[HSE06-D3(BJ)//r²SCAN+rVV10] β-phase Si3N4(0001) covered by 6.0 OH and 6.0 NH per nm², MoO2Cl2 adsorbed on a full inhibitor layer of bis(dimethylamino)dimethylsilane (bound by SiMe2(NMe2)2 + H* → SiC4H12N* + C2H7N; 2.0 per nm²), 1.50 nm² periodic slab model (remark: not checked against measurements; the slab has a lower form): non-dissociative adsorption energy (negative if bound) = -0.67 eV
[HSE06-D3(BJ)//r²SCAN+rVV10] amorphous Al2O3 with 7.2 OH per nm², WOCl4 adsorbed, 1.11 nm² cell (remark: not checked against measurements; includes a surface proton's move; one patch of a glass that a learned potential made; the slab has a lower form): non-dissociative adsorption energy (negative if bound) = -1.96 eV
[HSE06-D3(BJ)//r²SCAN+rVV10] hydroxylated ZrO2(-111) in the monoclinic phase, with 4.5 bridging OH/nm², bis(ethylcyclopentadienyl)ruthenium adsorbed on a full inhibitor layer of bis(dimethylamino)dimethylsilane (bound by SiMe2(NMe2)2 + H* → SiC4H12N* + C2H7N; 2.3 per nm²), 1.33 nm² periodic slab model (remark: not checked against measurements; the reference layer relaxed to a lower form): non-dissociative adsorption energy (negative if bound) = -0.65 eV
[r²SCAN+rVV10] pristine Ru(0001), bis(ethylcyclopentadienyl)ruthenium adsorbed on a full inhibitor layer of methanesulfonic acid (bound by MeSO3H → CH3SO3* + ½ H2; 5.7 per nm²), less one molecule per cell,, 1.57 nm² periodic slab model (remark: not checked against measurements): non-dissociative adsorption energy (negative if bound) = -0.86 eV
[rev-vdW-DF2//r²SCAN+rVV10] pristine Cu(111), SiH2I2 adsorbed on a full inhibitor layer of butanethiol (bound by BuSH → C4H9S* + ½ H2; 6.1 per nm²), 1.48 nm² periodic slab model (remark: not checked against measurements): non-dissociative adsorption energy (negative if bound) = -0.29 eV
[rev-vdW-DF2//r²SCAN+rVV10] a-HfO2 (6.7 OH/nm²), dichlorobis(cyclopentadienyl)hafnium adsorbed on a full inhibitor layer of acetic acid (bound by AcOH + OH* → C2H3O2* + H2O; 6.7 per nm²), 1.19 nm² periodic slab model (remark: not checked against measurements; one patch of a glass that a learned potential made): non-dissociative adsorption energy (negative if bound) = -0.83 eV
[r²SCAN+rVV10] bare W(110), tetrakis(dimethylamido)hafnium adsorbed on a full inhibitor layer of butanoic acid (bound by nPrCOOH → C4H7O* + O* + ½ H2; 4.0 per nm²), 1.48 nm² cell (remark: not checked against measurements): non-dissociative adsorption energy (negative if bound) = -0.98 eV
[r²SCAN+rVV10] AlN(0001), with NH2 on three in four of the top Al atoms and NH3 on the rest, (2,4-dimethylpentadienyl)(ethylcyclopentadienyl)ruthenium adsorbed, 1.00 nm² cell (remark: not checked against measurements; crowded by its periodic images; the polar slab has an unscreened field): non-dissociative adsorption energy (negative if bound) = -0.80 eV
[rev-vdW-DF2//r²SCAN+rVV10] TiN (100), bare, HfCl4 adsorbed on a full inhibitor layer of butylphosphonic acid (bound by BuPO3H2 → PC4H10O3* + ½ H2; 5.6 per nm²), 1.78 nm² periodic slab model (remark: not checked against measurements; its electronic state is in doubt): non-dissociative adsorption energy (negative if bound) = -0.28 eV
[r²SCAN+rVV10] pristine Mo(110), Mo(CO)6 adsorbed on a full inhibitor layer of isopropanol (bound by iPrOH → C3H7O* + ½ H2; 3.9 per nm²), less one molecule per cell,, 1.54 nm² periodic slab model (remark: not checked against measurements): non-dissociative adsorption energy (negative if bound) = -0.54 eV
[HSE06-D3(BJ)//r²SCAN+rVV10] methylated a-SiO2 representing SiOCH, with surface densities of 2.8 nm⁻² for Si-CH3 and 1.4 nm⁻² for OH, trimethylamine adsorbed, 1.45 nm² periodic slab model (remark: not checked against measurements; one patch of a glass that a learned potential made; the slab may have a lower form): non-dissociative adsorption energy (negative if bound) = -0.83 eV
[optB88-vdW//r²SCAN+rVV10] NH2/H-terminated Si(100)-(2×1) (one of each per dimer, all NH2 on the same side of the dimer row), butanethiol adsorbed, 1.18 nm² periodic slab model (remark: not checked against measurements): non-dissociative adsorption energy (negative if bound) = -0.66 eV
[HSE06-D3(BJ)//r²SCAN+rVV10] Cu2O(100) with 5.6 bridging OH per nm² (a model of copper's native oxide), tricarbonyl(trimethylenemethane)ruthenium adsorbed on a full inhibitor layer of ethanol (bound by EtOH + OH* → C2H5O* + H2O; 5.6 per nm²), 1.43 nm² cell (remark: not checked against measurements): non-dissociative adsorption energy (negative if bound) = -0.43 eV
[optB88-vdW//r²SCAN+rVV10] disordered RuO2 on Ru(0001) with an OH density of 3.8 nm⁻² (ruthenium native-oxide model), TiCl4 adsorbed, 1.57 nm² periodic slab model (remark: not checked against measurements; a structure isn't fully relaxed; its electronic state is in doubt; one patch of a glass that a learned potential made; the reference surface relaxed to a lower form): non-dissociative adsorption energy (negative if bound) = -2.15 eV
[ωB97M-V//r²SCAN+rVV10] a-Ta2O5 (4.7 OH/nm²), tricarbonyl(trimethylenemethane)ruthenium adsorbed on a full inhibitor layer of trimethoxy(propyl)silane (bound by Si(nPr)(OMe)3 + H* → SiC5H13O2* + CH4O; 1.6 per nm²), less one molecule per cell,, 1.27 nm² periodic slab model (remark: not checked against measurements; one patch of a glass that a learned potential made; the slab has a lower form): non-dissociative adsorption energy (negative if bound) = -0.76 eV
[RPBE//r²SCAN+rVV10] pristine Co(0001), H2 adsorbed on a full inhibitor layer of bis(dimethylamino)dimethylsilane (bound by SiMe2(NMe2)2 → SiC6H17N2* + ½ H2; 0.7 per nm²), 1.47 nm² periodic slab model (remark: r2SCAN+rVV10 missed its lab check on layers' densities and losses; includes a rearrangement of the surface): non-dissociative adsorption energy (negative if bound) = -0.28 eV